We ran DFT (PBE) on WVB2 (Pmm2) and found that its theoretical density is 9.836 g/cc, its mean nearest-neighbour (NN) spacing is 2.013 Å, its lattice constant a is 2.964 Å, its b lattice parameter is 3.174 Å, its lattice parameter c is 4.601 Å and its average B-site bond length (6 nearest neighbors) is 2.097 Å.

When ScNaF4 (R-3m) is calculated with GW (G0W0 from PBE), the computed band gap is 10.58 eV.